rev-vdW-DF2 gives the reaction Rh(CH2CHCHCH2)(Cp)* → Rh(CH2CHCHCH2)* + (Cp)* on Rh(111) precovered with 10.2 O per nm² (in-plane cell area 1.57 nm²) (remark: this method missed its lab check on clean surfaces' barriers; the saddle has no imaginary mode on a rigid slab) an E$_a$,app (from the gas-phase reactant) of -1.40 eV and a coverage-induced shift of the transition-state energy from its clean-surface value, both relative to the gas phase of 1.44 eV.

optB88-vdW//rev-vdW-DF2 gives the reaction Cu(hfac)(cod)* → Cu(hfac)* + cod* on Al-terminated θ-CuAl2(001) precovered with 1.6 CH3CH(CH2)CH3 per nm² (1.83 nm² cell, cod: 1,5-cyclooctadiene, hfac: hexafluoroacetylacetonate) (remark: the same calculation in rev-vdW-DF2 missed its lab check on clean surfaces' barriers; the layer has a lower arrangement that the search missed; the saddle has no imaginary mode on a rigid slab; the surface itself rearranges; the layer rearranges into a lower form than its reference; further bonds break past the saddle) an E$_a$,app (from the gas-phase reactant) of -2.82 eV.